Simulation summary

Zn8Cu15GeS24 (P3m1, #156), wavelength: 555, thickness: 200 by r²SCAN => redness a* 22, yellowness b* -16, chroma C* 27, share of sunlight that a flat surface absorbs 53 %, transmittance of daylight through a film 200 nm thick 18 %, width of the hyperbolic range of photon energy 0.00 eV
Cu5Y2Ca3O10 (P4/mmm, #123), wavelength: 633, thickness: 10 by r²SCAN => redness a* 3, yellowness b* -6, chroma C* 7, share of sunlight that a flat surface absorbs 58 %, transmittance of daylight through a film 10 nm thick 86 %, width of the hyperbolic range of photon energy 1.52 eV
Cu4Mg4LiGe4 (P-43m, #215), wavelength: 633, thickness: 10 by PBEsol => redness a* -10, yellowness b* -26, chroma C* 28, share of sunlight that a flat surface absorbs 38 %, transmittance of daylight through a film 10 nm thick 50 %, width of the hyperbolic range of photon energy 0.00 eV
3R-tantalum(IV) sulfide, wavelength: 633, thickness: 10 by r²SCAN => redness a* 3, yellowness b* -8, chroma C* 8, share of sunlight that a flat surface absorbs 70 %, transmittance of daylight through a film 10 nm thick 72 %, width of the hyperbolic range of photon energy 0.74 eV
Ta2O3F3 (R-3m, #166), wavelength: 633, thickness: 10 by r²SCAN => redness a* 56, yellowness b* 33, chroma C* 65, share of sunlight that a flat surface absorbs 47 %, transmittance of daylight through a film 10 nm thick 98 %, width of the hyperbolic range of photon energy 0.29 eV
Zn3Cu2Li19Si8 (P-4, #81), wavelength: 633, thickness: 10 by PBEsol => redness a* -11, yellowness b* -18, chroma C* 21, share of sunlight that a flat surface absorbs 42 %, transmittance of daylight through a film 10 nm thick 55 %, width of the hyperbolic range of photon energy 0.00 eV
Ba3LaV2Mo2O12 (Pn-3m), wavelength: 555, thickness: 200 by r²SCAN => redness a* 39, yellowness b* -13, chroma C* 41, share of sunlight that a flat surface absorbs 59 %, transmittance of daylight through a film 200 nm thick 27 %
AuCs9O (Cmmm, #65), wavelength: 633, thickness: 10 by r²SCAN => redness a* 18, yellowness b* 39, chroma C* 43, share of sunlight that a flat surface absorbs 59 %, transmittance of daylight through a film 10 nm thick 91 %, width of the hyperbolic range of photon energy 0.00 eV
K3Ge (P1), wavelength: 555, thickness: 200 by r²SCAN => redness a* 1, yellowness b* 2, chroma C* 3, share of sunlight that a flat surface absorbs 61 %, transmittance of daylight through a film 200 nm thick 1 %, width of the hyperbolic range of photon energy 0.00 eV
Al3CrZr24N32 (Pm-3m), wavelength: 555, thickness: 200 by r²SCAN => redness a* 5, yellowness b* -13, chroma C* 14, share of sunlight that a flat surface absorbs 45 %, transmittance of daylight through a film 200 nm thick 9 %, width of the hyperbolic range of photon energy 0.00 eV
YSiS (P3m1, #156), wavelength: 633, thickness: 10 by r²SCAN => redness a* 25, yellowness b* -16, chroma C* 29, share of sunlight that a flat surface absorbs 44 %, transmittance of daylight through a film 10 nm thick 81 %, width of the hyperbolic range of photon energy 0.00 eV
Ga8Sn2O15 (C2/c), wavelength: 633, thickness: 10 by r²SCAN => redness a* 44, yellowness b* 8, chroma C* 45, share of sunlight that a flat surface absorbs 78 %, transmittance of daylight through a film 10 nm thick 89 %, width of the hyperbolic range of photon energy 0.35 eV